Calculated properties

Task: estimate the PBE0 result for Li2SrCaGa2N4 (P-1).
Answer: volume 12 Å³ per atom